| Formula | Case | Theory | Remark | Result |
|---|---|---|---|---|
| otherwise hydrogen-terminated Si(001) 2x1 surface with rebonded SB-type steps | reaction Ge2H6(g) → GeH3* + GeH3* (dissociative adsorption; GeH3 goes to the Ge atom and GeH3 to the Si atom) at two neighbouring rebonded atoms at a step's foot (bare Si and bare Ge), 4.73 nm² slab cell | transition-state theory on RPBE//r²SCAN+rVV10 | r2SCAN+rVV10 missed its lab check on barriers | log10 of the rate in s⁻¹ per unoccupied site for gas-phase reactant at 1 Torr crossing the barrier at 400 °C -3.3; log10 of the rate in s⁻¹ per unoccupied site for gas-phase reactant at 1 Torr crossing the barrier at 600 °C -2.2; log10 of the rate in s⁻¹ per unoccupied site for gas-phase reactant at 1 Torr crossing the barrier at 800 °C -1.4; log10 of the rate in s⁻¹ per unoccupied site for gas-phase reactant at 1 Torr crossing the barrier at 1000 °C -0.8 |
| tetragonal (P42/nmc) ZrO2 with Er on 18.8% of the cation sites and compensating vacancies on 4.69% of the O sites | stress-free, one quasi-random Zr26Er6O61 cell | PBEsol | not checked against measurements; the tetragonal cell is distorted, and is tetragonal only on average; nearer to cubic than to tetragonal | average ion-clamped dielectric constant ε_∞ 5.32 |
| Mg-for-Al and O-for-N co-substitution pair at the (11-20) 180° domain wall of wurtzite-structure AlN | armchair polarity inversion boundary, defect pair with q = 0 at (0.333, 0.667, 0) and (0.333, 0.667, -0.5) in nonpolar parent coordinates, areal pair density 1/(107 Å²) | r²SCAN+rVV10 | not checked against measurements | binding energy of the defect to the domain wall, positive for attraction 0.072 eV; magnitude of the defect energy difference between the two domains 0.515 eV |
| bare TiN(100) | ordered monolayer of the carboxylic acid C3H6O2 (R-COOH → RCOO* + ½ H2, R = ethyl), 3.2 molecules per nm², 2 per cell | r²SCAN+rVV10 on rev-vdW-DF2 geometries | this kind of calculation missed its lab check; such changes were mostly too negative | work function change upon coating 0.14 eV |
| amorphous InGaZnO4 of low density (4.75 g/cm³) | In atom (bonded to 6 O at 2.10 to 2.25 Å), defect-free, quenched sample 6 | LAK on r²SCAN geometries | such values missed their lab check, which had only other elements; a learned potential made the glass | ¹¹⁵In nuclear quadrupole coupling constant (C_Q) -157 MHz |
| gas-phase dissociation Ru(dmbd) → Ru + dmbd | dmbd: 2,3-dimethylbutadiene | CCSD(T)//ωB97X-D3(BJ) | not checked against measurements; some of this molecule's thresholds have a large triples correction; an atom's spin-orbit lowering may be too small | bond dissociation energy at 0 K 2.57 eV |
| initially bare NiSi(010), in the setting Pnma, whose b is the shortest axis, after adsorbing 7.1 Br per nm² | reaction HBr(g) → Br(surface) + 1/2 H2(g), 1.13 nm² cell | r²SCAN+rVV10 | not checked against measurements; a rebuilt layer, which a real surface needn't reach; the starting surface has a lower form | coverage-averaged reaction energy, 0 → this coverage -1.38 eV |
| CCHCHC(C)C* dissociation into CCHCHCC* and C* on Ru(10-15) | - | harmonic transition-state theory on RPBE//rev-vdW-DF2 | - | log10 of the rate constant of the forward reaction in s⁻¹ at 200 °C 2.4; log10 of the rate constant of the forward reaction in s⁻¹ at 300 °C 4.3; log10 of the rate constant of the forward reaction in s⁻¹ at 400 °C 5.7; log10 of the reverse reaction rate per site in s⁻¹ at unit coverages and 300 °C -4.6 |
| Al2O3/GaAs(001) stack (As-terminated substrate) | Al atom (bonded to 4 O at 1.75 to 1.80 Å; 2.3 Å into the amorphous Al2O3 from the interface) in a stack | HSE06 ΔSCF | atoms' shifts narrowly missed their lab check; one small model of the interface; the frozen core made Al's shifts 12% off in test molecules | Al 2p XPS peak shift towards higher binding energy from the average position inside the amorphous Al2O3 0.12 eV |
| Ir(111) slab with a p(2×2) array of O adatoms in threefold fcc positions (¼ monolayer) | surface Ir atom (bonded to H and 9 Ir; 1.2 Å below the adsorbate-free surface's top heavy atom) beside reacted B2H6 (split into B2H4 (on Ir and O) and 2 × H (on Ir)), adsorbed at a surface density of 0.98 × 10¹⁴ per cm² | PBEsol ΔSCF on r²SCAN+rVV10 geometries | its lab check passed, but had no case like this; other products may be lower | iridium 4f7/2 electron binding energy below the Fermi level after calibration against a single experimental peak 60.40 eV; Ir 4f7/2 core-level shift with respect to the substrate line -0.40 eV |
| single Si adatom on the Hf/Si-terminated surface of the FeB-type HfSi(001) slab | ideal bulk truncation, energetically most favorable termination | PBEsol | the same calculation in r2SCAN missed its lab check on pure metals' adatoms; a lower path may exist; this ideal face wouldn't be stable in equilibrium | migration energy perpendicular to [010] 1.95 eV |
| surface reaction CoH(PF3)3_ads → Co(PF3)3_ads + H_ads on CoSi(100), Co/Si termination | - | harmonic transition-state theory on optB88-vdW//rev-vdW-DF2 | the same calculation in rev-vdW-DF2 missed its lab check on barriers | log10 of the rate constant of the forward reaction in s⁻¹ at 200 °C 10.5; log10 of the rate constant of the forward reaction in s⁻¹ at 300 °C 11.0; log10 of the rate constant of the forward reaction in s⁻¹ at 400 °C 11.3; log10 of the reverse reaction rate per site in s⁻¹ at unit coverages and 300 °C 11.3 |